First-principles data

formula & method & conduction band step from the bottom layer to the top layer [eV] \\
\hline
monolayer YOI stacked on monolayer BiITe & r2SCAN+rVV10 with HSE06 band edges & 2.18 \\
monolayer ZrS2 stacked on monolayer SnSe2 & r2SCAN+rVV10 with HSE06 band edges & 0.0727 \\
monolayer InOBr stacked on monolayer HfSe2 & r2SCAN+rVV10 with HSE06 band edges & 0.460 \\
monolayer BiOCl stacked on monolayer ZrNI & r2SCAN+rVV10 with HSE06 band edges & -0.497 \\
monolayer HfSSe stacked on monolayer SnS & r2SCAN+rVV10 with HSE06 band edges & -1.61 \\
monolayer WS2 stacked on monolayer SnSb2Te4 & r2SCAN+rVV10 with HSE06 band edges & 0.650 \\
monolayer YOI stacked on monolayer In2Se3-tet & r2SCAN+rVV10 with HSE06 band edges & 1.57 \\
monolayer CF stacked on monolayer Cu2WS4 & r2SCAN+rVV10 with HSE06 band edges & -0.223 \\